According to r²SCAN+rVV10, wz-ZnO with a cation-site Mg concentration of 33.3% ((0001) film, in-plane biaxial strain +1%, a single quasi-random Zn$_{32}$Mg$_{16}$O$_{48}$ configuration, best (lowest) unconstrained path found for reversing P in 48 f.u.) has a volume per cation at the transition state of 23.89 Å^3, a (c/a)_TS of 1.576 and a calculated band-gap energy (at the transition state) of 2.03 eV.
At the HSE06 (relaxed in HSE06) level, one N atom replacing one O atom in amorphous In-Ga oxide (In:Ga atomic ratio 1:5) (at an O site with original Ga–O bond lengths of 1.85, 1.90 and 1.91 Å) (remark: a learned potential made the glass; not checked against measurements, and a related check on crystals missed; the RPA puts such levels lower in energy; one site in one model) shows an E$_c$ − ε(-/+) of 1.66 eV.
At the PBEsol on HSE06 geometries level, the S–vacancy pair in silicon (charge +1, spin 1/2, about Cs symmetry, nucleus: Si with 4 Si at 2.35 to 2.36 Å, 5.92 Å from the atom with the most spin, mean of 2 alike) shows a Voronoi spin population of the atom of 0.017 electrons.
According to RPBE//r²SCAN+rVV10, the ligand transfer O* + Hhfac → O-H* + hfac*, which hands hfac to a top Zn atom (originally bonded to 3 O) on bare wurtzite ZnO(10-10) (1.34 nm² cell) (remark: not checked against measurements) has an E$_{ads}$ of the reactant prior to reaction (more negative = stronger binding) of 0.48 eV, an energy of the product relative to the separated reactants of -1.05 eV and a reaction energy (from the separated reactants to the product, in the surface's lowest form found) of -1.02 eV.
According to B2GP-PLYP-D3(BJ)//ωB97X-D3(BJ), gas-phase Co(CO)(PF$_3$)⁺ production via e⁻ + Co(CO)(NO)(PF$_3$) → Co(CO)(PF$_3$)⁺ + NO + 2e⁻ (remark: not checked against measurements) has a thermochemical threshold at 0 K of 8.34 eV.
At the HSE06 on r²SCAN geometries level, an O atom (bonded to 1 In and 2 Zn; to 2 In and 1 Zn without the defect; 2.63 Å from the defect) at an O vacancy holding one H (charge +1; as H on metal; the missing O was bonded to 1 In, 1 Ga and 1 Zn; nearest metals In at 2.1 Å, Zn at 2.4 Å, Ga at 3.3 Å, In at 3.5 Å and Zn at 3.7 Å) in low-density a-InGaZnO$_4$ model with ρ = 5.24 g·cm⁻³ (remark: such values missed their lab check; a learned potential made the glass; includes a lasting rearrangement of the glass; the sign means little, as η is near 1) shows a C_Q (e²qQ/h) of ¹⁷O of 4.40 MHz.
According to CCSD(T)//ωB97X-D3(BJ), the gas-phase reaction e + MoCl(NH$_2$) → NH$_2$⁺ + MoCl + 2e (remark: not checked against measurements) has a thermochemical threshold at 0 K of 14.57 eV.
At the DD-PBE0 on HSE06 geometries level, a substitutional B impurity at the C site in 4H-silicon carbide (4H polytype, charge 0, spin 1/2, on the quasi-cubic site of C, about C1 symmetry, nucleus: Si with 3 C at 1.87 to 1.90 Å and 1 B at 1.99 Å, 1.99 Å from the atom with the most spin) (remark: the isotropic part lacks core polarization) shows a ²⁹Si isotropic hf coupling (A$_{xx}$ + A$_{yy}$ + A$_{zz}$)/3 of -22.9 MHz and an anisotropic ²⁹Si hyperfine constant b (A∥ = a + 2b) of -18.2 MHz.